First-principles data

| Crystal | Symmetry | Method | Bulk modulus [GPa] |
|---|---|---|---|
| rhombohedral Zr3NbAl8 | R3m | r²SCAN | 128 |
| cubic Nb3V | Fm-3m | r²SCAN | 157 |
| cubic Hf6Al2N | Fm-3m | r²SCAN | 138 |
| tetragonal PtHg2 | P4/mmm | r²SCAN | 100 |